[PBEsol on HSE06 geometries] diamond cubic Si, (Ga_{Si}–Sn_{Si}) defect complex, charge 0, spin 1/2, about C3v symmetry, nucleus: Si with 3 Si at 2.34 to 2.36 Å and 1 Ga at 2.36 Å, 3.94 Å from the atom with the most spin, mean of 3 alike (remark: probably depends on the cell's size): spin density integrated over the atom's Voronoi cell = 0.020 electrons